DFT results

Within rev-vdW-DF2, CH3CH(CH3)O on the mixed silicon/titanium-terminated Ti5Si3 (0001) surface (remark: the program warned about an electronic state) is found to have a shortest bond from adsorbate O to surface Ti of 2.09 Å, a C-C bond length within the adsorbate of 1.52 Å and a C-O bond length within the adsorbate of 1.47 Å.